Simulation summary

We ran LAK on Sn10CaSr5 (Amm2, #38) (remark: doubtful: it includes the strain energy of another functional's geometry) and found that its E_mix (ref. Sr3Sn5 and Ca3Sn5, both Cmcm) is 2.061 meV per atom.
We ran LAK on Sn10Ca5Sr (Amm2, #38) (remark: doubtful: it includes the strain energy of another functional's geometry) and found that its E_mix (ref. Sr3Sn5 and Ca3Sn5, both Cmcm) is 11.73 meV per atom.